Calculated properties

Formula  Space group  System  Functional  Remark  ΔEf [eV per atom]
MoReS2Se2  Cm  -  LDA  doubtful: it includes the strain energy of another functional's geometry  -0.62
CaP3  C2/m  -  PET-OMAD-S (machine-learned potential)  -  -0.68
NbWO4  P-421m  -  PBEsol  -  -2.32
MoAsF  R3m  -  r2SCAN  doubtful: it includes the strain energy of another functional's geometry  -0.99
BiSb3Se3Te3  Pm  sheet, 1 layer  PET-OMat-S+D3(BJ) (machine-learned potential)  -  -0.14
PbSnTe2  P4/mmm  -  LDA  doubtful: it includes the strain energy of another functional's geometry  -0.30
ordered InAs0.8Sb0.2  R3m  -  LDA  doubtful: it includes the strain energy of another functional's geometry  -0.17
LaAuAl3  I4mm  -  PBE  doubtful: it includes the strain energy of another functional's geometry  -0.67